Calculated properties

We ran HSE06@PBE on an isolated sheet of BiSbS₃ (+1.6% biaxial strain in its plane) (remark: doubtful) and found that its ionization potential is 6.63 eV.

When PtCo (P4/mmm) is measured, the density is 15.5 g/cm³ (equiatomic permanent-magnet alloy). We ran DFT (PBEsol) on L11 PtCo (R3̄m) and found that its density is 16.16 g/cm³, its mean distance to the nearest neighbour is 2.622 Å, its lattice constant a is 2.664 Å, its lattice constant c is 12.74 Å and its mean distance from the Co site to its 12 nearest neighbours is 2.643 Å.